Calculated properties

Sr₂Ga₂SiO₇ (space group P2₁); GW (G0W0@r²SCAN); computed E_gap: 6.36 eV